Computed values

Compound  Space group  Case  Functional  Remark  Surface energy per unit area [J m⁻²]
Ru3Ti4W(110)  P4/mmm, tetragonal  8.6 Å thick film  r2SCAN meta-GGA  -  2.83
CoTi(100)  Pnma, orthorhombic  10.4 Å thick film  MEAM (force field)  -  2.69
Cd3MgS2Se2(11-20)  R3m, rhombohedral  6.3 Å thick film  MACE-MPA-0 (machine-learned potential)  -  0.35
AuHf4N2Zn(11-20)  P-6m2, hexagonal  6.4 Å thick film  HSE06 hybrid DFT  doubtful: it includes the strain energy of another functional's geometry  1.93
AgCo5Ti4(110)  P4/mmm, tetragonal  6.3 Å thick film  BEEF-vdW  doubtful: it includes the strain energy of another functional's geometry  1.91
La6AgGa  I4/mmm  (100) surface, 10.6 Å film  r2SCAN meta-GGA  -  0.71
Pd3W(100)  I4/mmm, tetragonal  5.8 Å thick film  GGA-PBEsol  -  2.55
CdTe2Zn(110)  Pmc2_1, orthorhombic  3.8 Å thick film  GGA-PBEsol  -  0.24
PtSi2  Pnnm  (100) surface, 11.3 Å film  r2SCAN meta-GGA  -  2.04
Al3Y4Zn(110)  P4/mmm, tetragonal  7.5 Å thick film  r2SCAN meta-GGA  -  1.20
Ge2LaPd4(001)  P4_2/mnm, tetragonal  7.9 Å thick film  HSE06 hybrid DFT  doubtful: it includes the strain energy of another functional's geometry  1.42
Ca2Ge3Pd6(10-10)  P-62m, hexagonal  12.6 Å thick film  r2SCAN meta-GGA  -  1.04
GaIn5Mg4(110)  P4/mmm, tetragonal  9.1 Å thick film  r2SCAN meta-GGA  -  0.61
BaBiCu(110)  I4_1md, tetragonal  8.3 Å thick film  MACE-MPA-0 (machine-learned potential)  -  0.45
BiSb3Te6(100)  Imm2, orthorhombic  4.3 Å thick film  SCAN+rVV10  doubtful: it includes the strain energy of another functional's geometry  0.30
Ca2Pd3Sb2(100)  C2/m, monoclinic  5.0 Å thick film  r2SCAN meta-GGA  -  0.79
SnZr2(001)  Pnma, orthorhombic  9.1 Å thick film  r²SCAN+SOC  doubtful: it includes the strain energy of another functional's geometry  1.76
GaPt5Zn4(110)  P4/mmm, tetragonal  8.0 Å thick film  rev-vdW-DF2  doubtful: it includes the strain energy of another functional's geometry  1.69
Al2SSe2  Imm2  (100) surface, 11.4 Å film  r2SCAN meta-GGA  -  0.49
Al6As5P(100)  C2, monoclinic  6.0 Å thick film  GGA-PBEsol  -  0.87
BaAg3Sn  I4mm  (100) surface, 9.9 Å film  r²SCAN+rVV10+SOC  doubtful: it includes the strain energy of another functional's geometry  0.91
Sc6As2S  C2/m  (010) surface, 5.6 Å film  HSE06 hybrid DFT  doubtful: it includes the strain energy of another functional's geometry  1.44
B3FeMn(001)  Cmcm, orthorhombic  7.4 Å thick film  r²SCAN+rVV10  doubtful: it includes the strain energy of another functional's geometry  2.93
AgAl3Ni(11-20)  R3m, rhombohedral  7.1 Å thick film  r2SCAN meta-GGA  -  1.19